Within GGA-PBEsol, triclinic Ta$_8$MnMo intermetallic (space group P-1) is found to have a near-Fermi-level density of states (DOS, window half-width ≈ 0.4 eV) of 0.921 states/eV per atom, a modulus of rigidity (Hill average) of 67.44 GPa, a Hill Young's modulus E$_H$ of 183.6 GPa, a highest phonon frequency at q = 0 for the cell used in the calculation of 232.1 cm-1, an excess enthalpy over a mechanical mixture of I4/m Ta$_4$Mo and I4/m Ta$_4$Mn of 4.732 meV per atom and a Hill-averaged Poisson ratio of 0.361.